r2SCAN with semicore states gives an In atom (bonded to 5 O at 2.08 to 2.20 Å) in InGaZnO4 quenched into the amorphous state at 270 K ps⁻¹ (no defects, quench #8) (remark: such values missed their lab check, which had only other elements; a learned potential made the glass) a ¹¹⁵In quadrupolar coupling constant C_Q of 287 MHz.